DFT results

We ran r2SCAN+rVV10 with independent particles and HSE06's gap, at 589 nm on KGa2I3Br4 [P1] (gap: HSE06, wavelength: 589, thickness: 500) and found that its n at 589 nm (for ħω < direct Eg) is 1.98 and its optical birefringence at λ = 589 nm (provided ħω is below the direct bandgap) is 0.078.
When γ-Si3N4 [Fd-3m] (gap: HSE06, wavelength: 589, thickness: 500) is calculated with r2SCAN with independent particles and HSE06's gap, at 589 nm, the n at 589 nm (for ħω < direct Eg) is 2.19 and the optical birefringence at λ = 589 nm (provided ħω is below the direct bandgap) is 0.000.
We ran r2SCAN with independent particles and HSE06's gap, at 589 nm on Cs2 O8 Os1 W1 [I4̄2m] (gap: HSE06, wavelength: 589, thickness: 500) and found that its n at 589 nm (for ħω < direct Eg) is 2.19 and its optical birefringence at λ = 589 nm (provided ħω is below the direct bandgap) is 0.200.
We ran r2SCAN+rVV10 with independent particles and HSE06's gap, at 589 nm on LiAlCl4 [I-4] (gap: HSE06, wavelength: 589, thickness: 500) and found that its n at 589 nm (for ħω < direct Eg) is 1.64 and its optical birefringence at λ = 589 nm (provided ħω is below the direct bandgap) is 0.001.
When Bi1 Ge1 O6 Sb1 [P312] (gap: HSE06, wavelength: 589, thickness: 500) is calculated with r2SCAN with independent particles and HSE06's gap, at 589 nm, the n at 589 nm (for ħω < direct Eg) is 2.15 and the optical birefringence at λ = 589 nm (provided ħω is below the direct bandgap) is 0.003.
When F2 O1 Sn2 [C2/m] (gap: G0W0, wavelength: 589, thickness: 500) is calculated with r2SCAN with independent particles and G0W0's gap, at 589 nm, the n at 589 nm (for ħω < direct Eg) is 2.00 and the optical birefringence at λ = 589 nm (provided ħω is below the direct bandgap) is 0.156.
When niobium oxide dichloride [C2] (gap: G0W0, wavelength: 589, thickness: 500) is calculated with r2SCAN+rVV10 with independent particles and G0W0's gap, at 589 nm, the n at 589 nm (for ħω < direct Eg) is 2.34 and the optical birefringence at λ = 589 nm (provided ħω is below the direct bandgap) is 0.602.
When YAgMgS3 [P3m1] (gap: HSE06, wavelength: 589, thickness: 500) is calculated with PBEsol with independent particles and HSE06's gap, at 589 nm, the n at 589 nm (for ħω < direct Eg) is 2.56 and the optical birefringence at λ = 589 nm (provided ħω is below the direct bandgap) is 0.018.
We ran r2SCAN with independent particles and HSE06's gap, at 589 nm on Ge2 N3 Na1 [Imm2] (gap: HSE06, wavelength: 589, thickness: 500) and found that its n at 589 nm (for ħω < direct Eg) is 2.19 and its optical birefringence at λ = 589 nm (provided ħω is below the direct bandgap) is 0.053.
We ran r2SCAN+D4 with independent particles and HSE06's gap, at 589 nm on Cl11 Ge4 Li3 [C2] (gap: HSE06, wavelength: 589, thickness: 500) and found that its n at 589 nm (for ħω < direct Eg) is 2.11 and its optical birefringence at λ = 589 nm (provided ħω is below the direct bandgap) is 0.370.
We ran r2SCAN+rVV10 with independent particles and HSE06's gap, at 589 nm on Ba2ZnO2I2 [C2/m] (gap: HSE06, wavelength: 589, thickness: 500) and found that its n at 589 nm (for ħω < direct Eg) is 2.07 and its optical birefringence at λ = 589 nm (provided ħω is below the direct bandgap) is 0.066.
We ran r2SCAN with independent particles and HSE06's gap, at 589 nm on MgBeSi2C3 [P63/mmc] (gap: HSE06, wavelength: 589, thickness: 500) and found that its n at 589 nm (for ħω < direct Eg) is 2.73 and its optical birefringence at λ = 589 nm (provided ħω is below the direct bandgap) is 0.416.
When GaBr2O4(ClO2) [P1] (gap: HSE06, wavelength: 589, thickness: 500) is calculated with r2SCAN with independent particles and HSE06's gap, at 589 nm, the n at 589 nm (for ħω < direct Eg) is 1.79 and the optical birefringence at λ = 589 nm (provided ħω is below the direct bandgap) is 0.433.
We ran r2SCAN+rVV10 with independent particles and HSE06's gap, at 589 nm on Ca1 O6 Sr1 Ti2 [Pmc2₁] (gap: HSE06, wavelength: 589, thickness: 500) and found that its n at 589 nm (for ħω < direct Eg) is 2.29 and its optical birefringence at λ = 589 nm (provided ħω is below the direct bandgap) is 0.023.
We ran r2SCAN with independent particles and r2SCAN's gap, at 589 nm on K1 N2 Ta1 [I4̄2d] (gap: own, wavelength: 589, thickness: 500) and found that its n at 589 nm (for ħω < direct Eg) is 2.50 and its optical birefringence at λ = 589 nm (provided ħω is below the direct bandgap) is 0.037.
When Cl1 N3 Sr1 [P2₁/m] (gap: HSE06, wavelength: 589, thickness: 500) is calculated with r2SCAN+rVV10 with independent particles and HSE06's gap, at 589 nm, the n at 589 nm (for ħω < direct Eg) is 1.91 and the optical birefringence at λ = 589 nm (provided ħω is below the direct bandgap) is 0.639.